1. Sb2S2Te (space group I4/mmm): PET-OMAD-S (machine-learned potential) (remark: without LO-TO splitting) ω_max(Γ) 286 cm⁻¹
2. MgCd5Te6 (space group P3m1): GGA-PBEsol formation energy from the elements -0.45 eV atom⁻¹
3. Mg2Cd5STe6 (space group Cm), uniaxial strain ∥ [010]: +2%: HSE calculated smallest direct gap 1.819 eV
4. SrCoNiP2 (space group F222), F222 order: GGA-PBEsol magnetic moment per atom 0.04 μ_B/atom
5. SiO2 (space group P6322): mBJ strong-absorption onset (α = 10 μm⁻¹) 10.82 eV, reflectance at 589 nm 2.145 %, real refractive index (589 nm) 1.343, optical extinction coefficient at a wavelength of 589 nm 0.000, real refractive index (193 nm) 1.394, optical extinction coefficient at a wavelength of 193 nm 0.000 [experimental value: SiO2 (amorphous): refractive index 1.458 (visible)]
6. Zr2TiCrS8 (space group P-3m1): rev-vdW-DF2 formation energy from the elements -1.35 eV atom⁻¹
7. ordered Sc2Te0.75Se2.25 (space group C2), +3% equibiaxial strain in (010): HSE average volume per atom 26.7 Å3/atom
8. ordered Sn0.6Si0.1Ge0.3 (space group Imm2): GFN1-xTB (tight binding) average volume per atom 29.2 Å3/atom
9. Ta2Nb2Ir5 (space group Immm): optB88-vdW (remark: doubtful: it includes the strain energy of another functional's geometry) formation energy from the elements -0.53 eV atom⁻¹
10. ordered Ba2GeN2BrI0.5Cl0.5 (space group P1): B3LYP calculated smallest direct gap 4.408 eV
11. C6H7FO3 (space group P1), under an applied pressure of 2 GPa: r²SCAN+rVV10 electron effective mass 2.06 mₑ
12. C2H9N4O4As (space group Cc): r²SCAN+rVV10 calculated energy band gap 5.37 eV